C19H12O2S2 (C2/c) by r2SCAN+rVV10 => formation energy per atom -0.06 eV per atom
Y2Pt4Zn3 (Cmce) by DFT (r2SCAN) => formation energy per atom -0.98 eV per atom
LaNiCuGa2 (P4/nmm) by DFT (r2SCAN) => formation energy per atom -0.52 eV per atom
Sr2PdGe2 (C2/m) by DFT (r2SCAN) => formation energy per atom -0.73 eV per atom
PrCm5N6 (C2/m) by DFT (r2SCAN) => formation energy per atom -1.55 eV per atom
BaSrScO4 (I4mm) by DFT (r2SCAN) => formation energy per atom -3.00 eV per atom
Co4ZnSi3 (R3) by DFT (r2SCAN) => formation energy per atom -0.34 eV per atom
Cu3O2(SO4) (P21) by DFT (r2SCAN) => formation energy per atom -0.96 eV per atom
HgNiCl5 (C2/c) by r2SCAN+U+rVV10 => formation energy per atom -0.63 eV per atom
ScTi2O5 (Cc) by r2SCAN+U => formation energy per atom -3.45 eV per atom
Zr6RuIn (R-3) by DFT (r2SCAN) => formation energy per atom -0.25 eV per atom
Ba2Pt5Si4 (C2/m) by DFT (r2SCAN) => formation energy per atom -0.89 eV per atom
SrCaPt2 (P-6m2) by DFT (r2SCAN) => formation energy per atom -0.92 eV per atom
Pb2MnNpO6 (P21/c) by r2SCAN+U => formation energy per atom -2.14 eV per atom
BaLa4Co5O15 (P-1) by r2SCAN+U => formation energy per atom -2.41 eV per atom
LaCoRu (Imma) by DFT (r2SCAN) => formation energy per atom -0.09 eV per atom